Crystal, System, Method, Remark, Ir-N bond length in the transition state (breaking bond) [Å], N···H distance in the TS geometry (bond making) [Å], Magnitude of the imaginary frequency at the transition state in the rigid-slab approximation [cm⁻¹], Transition-state net Bader charge of the adsorbate [e], ΔE_ZPE‡ for the forward reaction [eV]
reaction Ir(Me-amd)(CO)2* + H* → Ir(CO)2* + HMe-amd* on Al/Ir-terminated IrAl(110), "HMe-amd: N,N'-dimethylacetamidine, Me-amd: N,N'-dimethylacetamidinate", rev-vdW-DF2, "the saddle is only one stage's, and another may be higher; DFT didn't follow the whole path", 2.09, 1.52, 515, -0.74, -0.07